Computed values

gas-phase dissociative ionization e⁻ + ZnCl(OEt) → ZnCl + OEt⁺ (rearranged) + 2 e⁻ / PBE0-D3(BJ)//ωB97X-D3(BJ) (remark: not checked against measurements) / minimum energy thermochemically required for the reaction at 0 K 9.69 eV
the gas-phase ion-pair formation e⁻ + RuCl2 → RuCl⁺ + Cl⁻ + e⁻ / ωB97M-V//ωB97X-D3(BJ) (remark: not checked against measurements) / minimum energy thermochemically required for the reaction at 0 K 8.53 eV
gas-phase DEA reaction H2NO + e⁻ → NH2⁻ + O / PBE0-D3(BJ)//ωB97X-D3(BJ) (remark: not checked against measurements) / minimum energy thermochemically required for the reaction at 0 K 3.42 eV
reaction Ir(OH)3(g) + e⁻ → Ir(OH)2⁻(g) + OH(g) / ωB97M-V//ωB97X-D3(BJ) (remark: not checked against measurements) / minimum energy thermochemically required for the reaction at 0 K 1.27 eV
the gas-phase dissociative electron attachment e⁻ + CF3NF2 → NF2CF2 + F⁻, parent molecule: pentafluoromethylamine / PBE0-D3(BJ)//ωB97X-D3(BJ) (remark: not checked against measurements) / minimum energy thermochemically required for the reaction at 0 K 1.99 eV
Cl⁻ formation from gaseous SiCl3(OCH2CF3) by electron-induced ion-pair dissociation, leaving a rearranged SiCl2(OCH2CF3)⁺ fragment / PBE0-D3(BJ)//ωB97X-D3(BJ) (remark: not checked against measurements) / minimum energy thermochemically required for the reaction at 0 K 7.93 eV
gas-phase dissociative electron attachment e⁻ + CuCl(CNMe) → Cu(CNMe)⁻ (as loosely held pieces) + Cl, CNMe: methyl isocyanide / r2SCAN-D4//ωB97X-D3(BJ) (remark: not checked against measurements) / minimum energy thermochemically required for the reaction at 0 K 4.71 eV
dissociative electron ionisation of an isolated InH(OH) molecule giving neutral In(OH), H⁺ and 2 outgoing electrons / B2GP-PLYP-D3(BJ)//ωB97X-D3(BJ) (remark: not checked against measurements) / minimum energy thermochemically required for the reaction at 0 K 14.31 eV